First-principles data

compound, symmetry, case, method, remark, defect formation enthalpy ΔH_f [eV]
barium lead titanium oxide (BaPbTi2O6), Imm2, "neutral titanium vacancy, 30-atom supercell, referenced to the pure elements", DFT-PBE, -, 12.30
GaAl6As7, Cm, "neutral As-on-Al antisite (site 3 of 6), 42-atom cell, from the pure elements", PBE+D4, doubtful: it includes the strain energy of another functional's geometry, 2.21
gamma-tritin tetranitride, -, "neutral tin vacancy (4-fold site), supercell of 28 atoms, under tin-rich conditions", DFT-PBE, -, 7.36
Ru3Pt5 intermetallic, C2/m, "neutral ruthenium vacancy (next to 5 Pt and 7 Ru), supercell of 24 atoms, under ruthenium-rich conditions", PET-MAD-S 1.6 (machine-learned potential), -, 1.54
WMoAl10 intermetallic, P312, "neutral antisite tungsten on the aluminum sublattice (site 4 of 5), 36-atom supercell, referenced to the pure elements", PET-MAD-S 1.6 (machine-learned potential), -, 0.93
B2 RuAl, Pm-3m, "neutral Al vacancy, 32-atom cell, Al-rich", DFT-PBE, doubtful: it includes the strain energy of another functional's geometry, 4.15
AlCu intermetallic, R-3m, "neutral interstitial nitrogen atom, supercell of 32 atoms, under aluminum-rich conditions", PET-MAD-S 1.6 (machine-learned potential), -, 0.35
GeBi2Te4, -, "neutral antisite tellurium on the bismuth sublattice in a sheet, +1% in-plane biaxial strain, 28-atom supercell, referenced to the pure elements", PW91, doubtful: it includes the strain energy of another functional's geometry, 1.44
Ge3As4, P31c, "neutral arsenic vacancy (site 3 of 4), supercell of 28 atoms, under germanium-rich conditions", DFT-PBEsol, -, 1.06
Ge5SiN8, R-3m, "neutral germanium vacancy (6-fold site), 28-atom supercell, referenced to the pure elements", DFT-PBEsol, -, 7.75
zinc-blende boron monophosphide, -, "neutral boron vacancy, supercell of 32 atoms, under boron-rich conditions", LAK, doubtful: it includes the strain energy of another functional's geometry, 4.85
WMoS3Se, P3m1, "neutral Mo vacancy, 24-atom cell, from the pure elements", DFT (LDA), doubtful: it includes the strain energy of another functional's geometry, 6.01
GeSiO4, P21, "neutral silicon vacancy, 24-atom supercell, referenced to the pure elements", SevenNet-l3i5 (machine-learned potential), -, 15.25
hafnium tungsten nitride (HfWN), P31m, "neutral native hafnium interstitial, 27-atom supercell, referenced to the pure elements", DFT (LDA), doubtful, 7.46
Cd4Se3S, P-43m, "neutral sulfur vacancy, 32-atom supercell, referenced to the pure elements", DFT-PBE, -, 2.64
Mg2AlIn intermetallic, P2/m, "neutral native aluminum interstitial, 32-atom supercell, referenced to the pure elements", PET-OMat-S (machine-learned potential), -, 0.94
fcc nickel, -, "neutral interstitial nitrogen atom, 27-atom supercell, referenced to the pure elements", DFT-PBE, -, 0.89
tetragonal germanium(IV) oxide, -, "neutral oxygen vacancy, supercell of 24 atoms, under germanium-rich conditions", DFT-r2SCAN, -, 2.38
Mg6As2BiSb, C2, "neutral antisite antimony on the arsenic sublattice (site 1 of 2), 30-atom supercell, referenced to the pure elements", MACE-MPA-0+D3(BJ) (machine-learned potential), -, 0.74
rhombohedral barium metatitanate, -, "neutral barium vacancy, 35-atom supercell, referenced to the pure elements", DFT-PBE, doubtful: it includes the strain energy of another functional's geometry, 8.44
MgY2, R32, "neutral Mg-on-Y antisite (next to 6 Mg and 6 Y), 24-atom cell, Y-rich", PET-OMat-S (machine-learned potential), -, 0.05
α-cristobalite silicon(IV) oxide, P41212, "neutral silicon vacancy, supercell of 24 atoms, under silicon-rich conditions", DFT-PBE, doubtful, 15.38
Ba2PbTiO6, P4mm, "neutral O vacancy (6-fold site), 40-atom cell, from the pure elements", DFT-r2SCAN, -, 2.36
orthorhombic silicon(IV) selenide, -, "neutral native selenium interstitial, in-plane strain: +1.5% biaxial, plane: (100), cell size: 36 atoms, μ_Se at the Se-rich limit", r²SCAN+rVV10, doubtful: it includes the strain energy of another functional's geometry, 0.67